Calculated properties

crystal & symmetry & theory & remark & formation energy [eV/atom] \\
\hline
perovskite barium stannate & - & PBE & doubtful: it includes the strain energy of another functional's geometry & -2.2 \\
PdNiSi2 & Pmn21 & rSCAN & doubtful: it includes the strain energy of another functional's geometry & -0.4 \\